Computed values

a free-standing (111) film of 5 cation layers cut from cubic (fluorite, Fm-3m) CeO2, with 1 × (3 O replaced by 2 N) on each face per 51 Å² cell / one-shot HSE06 on r2SCAN+rVV10 orbitals and geometries (remark: not checked against measurements; one-shot gaps come out too wide in this compound; the k-mesh can miss a band edge) / mean electron affinity χ of the two faces, referenced to the bulk conduction band minimum: 1.81 eV
freestanding anatase (I41/amd) TiO2 (101) slab with 6 cation layers, bare 2×1 slab cell with 2 N on O sites and 1 vacant O site per 39 Å² cell, dopants in the outermost cation layer / one-shot HSE06 on r2SCAN+rVV10 orbitals and geometries (remark: not checked against measurements; one-shot gaps come out too wide in this compound; the k-mesh can miss a band edge) / electron affinity of the surface near the dopants: 3.41 eV / electron affinity of the far surface: 4.24 eV / computed band gap Eg (counting any surface states): 3.42 eV
a free-standing (111) film of 10 cation layers cut from polar orthorhombic (Pca21) Hf0.5Zr0.5O2, polar axis c, Hf and Zr in alternate planes, with 4 H2O taken up on each face and 1 × (H⁺ taken off on the positive face and H⁺ added on the negative face) per 45 Å² cell / one-shot HSE06 on r2SCAN+rVV10 orbitals and geometries (remark: not checked against measurements; some molecules are loosely bound and turn easily; sensitive to the arrangement of H; the k-mesh can miss a band edge) / EA (bulk band edge, positive polar face): 0.86 eV / EA (bulk band edge, negative polar face): 0.01 eV
freestanding (112)-oriented tetragonal HfO2 (P42/nmc) thin film with a thickness of 8 cation layers, indexing cell 3.6 Å × 3.6 Å × 5.2 Å, H2O uptake of 1 per 36 Å² per side / r2SCAN+rVV10 (remark: not checked against measurements; it may have no barrier to the lower form; sensitive to the arrangement of H; only metastable; the k-mesh can miss a band edge) / mean electron affinity χ of the two faces, referenced to the bulk conduction band minimum: 2.66 eV
polar o-phase (Pca21) ZrO2 (011) film with 4 layers of metal ions and vacuum on both sides, polar axis ∥ c, H2O adsorbed on both sides (3 per side per 38 Å² cell), the positive side losing 1 H⁺ per cell to the negative side / one-shot HSE06 on r2SCAN+rVV10 orbitals and geometries (remark: not checked against measurements; some molecules are loosely bound and turn easily; sensitive to the arrangement of H; the k-mesh can miss a band edge) / EA (bulk band edge, positive polar face): 1.31 eV
GaN (110) slab, free-standing, with 10 cation monolayers, taken from bulk zinc blende (F-43m) GaN, indexing cell 4.5 × 4.5 × 4.5 Å, surface cell 2×2, H2O coverage per face: 3 per 57 Å² / r2SCAN+rVV10 (remark: not checked against measurements; sensitive to the arrangement of H; the k-mesh can miss a band edge) / mean electron affinity χ of the two faces, referenced to the bulk conduction band minimum: 3.79 eV
freestanding (110)-oriented rutile GeO2 (P42/mnm) film 4 cation layers thick, p(2×1), both faces with 1 O replaced by 2 Cl apiece, per 36 Å² cell / r2SCAN+rVV10 (remark: not checked against measurements; the k-mesh can miss a band edge) / mean electron affinity χ of the two faces, referenced to the bulk conduction band minimum: 5.97 eV
freestanding 4-cation-layer (-201) slab cleaved from bulk C2/m β-Ga2O3, pristine surface, indexed using lattice parameters 12.2, 3.0 and 5.8 Å / r2SCAN+rVV10 (remark: not checked against measurements; the k-mesh can miss a band edge) / mean electron affinity χ of the two faces, referenced to the bulk conduction band minimum: 5.13 eV